Simulation summary

According to SOGGA, ordered In$_{2}$CS$_{0.5}$Se$_{0.5}$ (I$\bar{4}$, tetragonal) has a conduction-band effective mass of 0.06 m0. According to PET-OMat-S (machine-learned potential), ordered CdS$_{0.25}$Te$_{0.75}$ (P$\bar{4}$3m, cubic) has a volume of 34 Å³/atom.